MS0 gives Ag2Ba2InS2Se4Y (space group C2/m) (remark: doubtful: it includes the strain energy of another functional's geometry) an enthalpy of mixing ΔH_mix from the Cmcm end members BaYAgSSe2 and BaInAgSSe2 of 1.176 meV per atom.